## NiSi₂ in No. 225, tungsten dopant on a nickel site (WNi)
RPBE results
remark: not checked against measurements; the real crystal may never be dilute in its defects; may not be converged with the cell's size
relative formation energy of W (most stable site = 0) under extreme Ni-rich conditions, at which a native defect forms at no energy cost: 0.44 eV

## bare Ni(111), ordered monolayer of the carboxylic acid C5H10O2 (R-COOH → RCOO* + ½ H2, R = butyl), 4.81 molecules per nm², 1 per cell
optB88-vdW on rev-vdW-DF2 geometries results
remark: not checked against measurements; uncertain by about 0.2 μB
adsorption-induced change in the spin magnetic moment of the ferromagnetic slab: 0.2 μB per molecule

## GaF₃(011̄2), fivefold site, top Ga atom (originally bonded to 5 F) carrying 2 acnac (the surface has 2 F fewer; acnac = 4-iminopent-2-en-2-olate), surface unit cell of 2.01 nm²
r2SCAN+rVV10 results
remark: a state may be metastable
Bader charge of the Ga atom: 2.14 e
Q_Bader(ligands, total): -0.90 e
displacement of the Ga atom toward the vacuum: 0.35 Å
shortest surface bond of the Ga atom: 1.87 Å
residual coordination number of the Ga atom to the surface: 4

## HfZrO4 in Pc, Ag on Hf's site, polar orthorhombic phase, Hf and Zr in alternate (001) planes, charge -2, spin 1/2, about C1 symmetry, nucleus: Zr with 7 O at 2.05 to 2.24 Å, 3.44 Å from the atom with the most spin
HSE06 results
remark: not checked against measurements
CQ(⁹¹Zr): -19.1 MHz
EFG asymmetry (Vxx − Vyy)/Vzz: 0.29